Calculated properties

CaCu4Zn2 (I4/mmm, no. 139); r²SCAN; volume 14.6 Å^3/atom